Calculated properties

At the Pollmann-Büttner model on r2SCAN+rVV10, with the ions' screening level, KNa5Te3 in I-4m2 shows a binding energy of the direct exciton with the ions' screening of 0.1138 eV and a radius of the direct exciton with the ions' screening of 10.9 Å. At the r2SCAN level, orthorhombic Ba$_{2}$MgP$_{2}$ in Ibam, No. 72 shows a density of 3.98 g/cm³, an energy above competing phases of -18 meV/atom and a cohesive energy of 3.72 eV/atom. At the PBE level, orthorhombic Lu$_{2}$BN in Cmcm, No. 63 shows a density of 10.80 g/cm³, an energy above competing phases of 90 meV/atom, a cohesive energy of 6.01 eV/atom and a states at Fermi level of 0.33 per eV per atom. At the HSE06 level, K2AgAuH6 in I4/mmm shows a magnetic moment of 0.0 μB per atom. According to r2SCAN+rVV10, rhombohedral Nb$_{4}$C$_{2}$SCl$_{2}$ in R3m, No. 160 has a volume of 15 Å³ per atom. At the HSE06 level, rhombohedral RbInO$_{2}$ in R$\bar{3}$m, No. 166 shows a magnetic moment of 0.0 μB per atom. At the Boltzmann equation in PET-MAD, on a structure that the potential relaxed and DFT didn't level, tetragonal RbTlTe$_{2}$ in I4/mcm, No. 140 (temperature: 300) shows a share of the lattice thermal conductivity that is tunnelling between modes at 300 K by the Boltzmann equation in a learned potential of 6 %, a share of the heat-carrying phonons' scattering that is by four-phonon collisions at 300 K by the Boltzmann equation in a learned potential of 14 % and a free path beyond which half of the heat is carried at 300 K by the Boltzmann equation in a learned potential of 15.8 nm. According to r2SCAN+rVV10, rhombohedral NaSnSe$_{2}$ in R$\bar{3}$m, No. 166 has a ratio of the second-greatest to the greatest of the three principal plasma energies of 1. At the PBEsol, at 300 K with vibrations level, tetragonal LiPdH in P4/mmm, No. 123 shows a volume at 300 K with vibrations by PBEsol of 10.31 Å³ per atom. According to r2SCAN+rVV10, orthorhombic LiBe$_{2}$F$_{5}$ in Ccc2, No. 37 has a lowest optical vibration of 46 cm⁻¹, a highest vibration at Γ, with the longitudinal shift of 1000 cm⁻¹, a total width of the hyperbolic ranges of 359 cm⁻¹ and a lowest polar vibration of 330 cm⁻¹. At the HSE06 level, orthorhombic HfZrO$_{4}$ in P2$_{1}$2$_{1}$2, No. 18 shows a computed least direct gap of 6.08 eV. At the r2SCAN+rVV10 level, trigonal CsTl$_{3}$Te$_{2}$ in P3m1, No. 156 shows a formation energy of -0.5 eV per atom.